Formula, System, Theory, Remark, Surface energy σ (mean of both faces) [J m-2], Absolute vacuum-level difference between the two surfaces [eV]
free-standing (100)-cut slab of Pbca TiO₂ (brookite) containing 10 layers of metal atoms, "indexed on a 9.2 × 5.4 × 5.1 Å cell, bare", LDA on r2SCAN+rVV10 geometries, not checked against measurements, 1.21, 0.02